Simulation summary

Crystal, Space group, Case, Method, Result
diamond cubic Si, Fd-3m, Li at a substitutional site (LiSi), HSE06 hybrid DFT, "nearest-neighbour Li–Si distance, charge state +1 2.48 Å; magnitude of the Li displacement from its lattice site for defect charge +1 0.27 Å; nearest-neighbour Li–Si distance, charge state 0 2.42 Å; magnitude of the Li displacement from its lattice site for defect charge 0 0.33 Å; nearest-neighbour Li–Si distance, charge state -1 2.41 Å; magnitude of the Li displacement from its lattice site for defect charge -1 0.33 Å"
GeSi3, P-4m2, "Li on Ge's site, an ordered alloy", HSE06 hybrid DFT, "nearest-neighbour Li–Si distance, charge state -2 2.34 Å; magnitude of the Li displacement from its lattice site for defect charge -2 0.04 Å"